We ran r²SCAN on Zn₁₇NbSc (R3m, no. 160) and found that its ε2 at 3 eV excluding the intraband (Drude) term is 30 and its ε2 at 5 eV excluding the intraband (Drude) term is 6.2.
We ran r²SCAN on Ba3Sr4Ca5 (P-1) and found that its shear modulus G is 5.5 GPa, its elastic modulus (E) is 14.1 GPa, its Poisson's ratio ν is 0.29, its ρ_calc is 2.47 g/cm^3, its inverse volume compressibility is 11.0 GPa and its universal anisotropy factor AU is 1.7.
We ran r²SCAN on PdCa₂Si₂ (P4/mbm, no. 127) and found that its mean atomic volume is 20 Å³/atom.
When PtRh₆V₂ (C2/m, no. 12) is calculated with r²SCAN, the shortest V–Rh bond length is 2.62 Å, the distance between nearest rhodium atoms is 2.64 Å and the shortest Rh–Pt bond length is 2.67 Å.
When CuMgSe₂O₆ (C2/m, no. 12) is calculated with r²SCAN, the valence-band hole effective mass at an angle of 3° to the reciprocal axis c* is 14 mₑ, the b-axis hole effective mass is 16 mₑ and the hole effective mass at 3° from the a axis is 46 mₑ.
When InAuHf₆ (Pm3̄, no. 200) is calculated with r²SCAN, the free-carrier plasma frequency is 2.92 eV, the rms Fermi velocity ⟨v_F²⟩^(1/2) is 2.71 ×10⁵ m/s and the ρλ is 17.3 ×10⁻¹⁶ Ω m².
When MnRuIrAl (F-43m) is calculated with r²SCAN, the L* (CIELAB colour) is 78, the CIELAB a* is 1, the CIELAB yellow-blue coordinate b* is 1 and the chroma (C*ab) is 2.
We ran r2SCAN+U on BaCrV2O8 (P-3m1) and found that its formation energy relative to the convex hull is 53 meV per atom and its ρ_calc is 3.84 g/cm^3.